We ran r2SCAN+rVV10 on a substrate-free Hf0.5Zr0.5O2 film with a thickness of 6 cation layers, cut parallel to the (010) plane of the polar Pca21 crystal (polar axis: c, ordering: alternate Hf and Zr planes, adsorbate loading per face: 2 H2O per 27 Å²) (remark: not checked against measurements) and found that its mean cation Bader charge in cation layer 1 (counted from the surface, mean of both faces) is 2.68 e, its mean cation Bader charge in cation layer 2 (counted from the surface, mean of both faces) is 2.67 e and its mean cation Bader charge in cation layer 3 (counted from the surface, mean of both faces) is 2.67 e.